Computed values

With GAM, we obtain for indium substituting for gallium (site 2 of 5) in Ga$_5$AlAsSb$_5$ [#156] (1/15 substitution) a substitution energy of 0.39 eV.